Simulation summary

| Formula | System | Method | Remark | Result |
|---|---|---|---|---|
| H–Si(110) (one Si–H bond per surface Si) | band of the Si-H stretch of SiH bonded to three Si (3 modes per cell) at the reacting site before the step Si-H* + SiMe3(NMe2) → Si-SiMe3* + HNMe2, A_cell = 1.3 nm² | GGA-PBEsol | not checked against measurements | surface-normal component of the infrared intensity per cell 23 km/mol |
| SiO₂(101) (α-cristobalite, 4.9 single silanols/nm²) | band of the bend of OH bonded to Si (the lower in wavenumber of 2 such; 2 modes per cell) at the reacting site after the step Hf-O-H* + HfCl4 → Hf-O-HfCl3* + HCl (earlier: HfCl4 binds at O-H and loses Cl as HCl, then H2O replaces the grafted group's Cl with OH, releasing HCl (three times)), A_cell = 1.6 nm² | GGA-PBEsol | not checked against measurements; the product may have lower forms; less sure, as it couples to atoms that were held; rough, from few k-points | infrared intensity per cell, sum of the two in-plane polarizations 53 km/mol |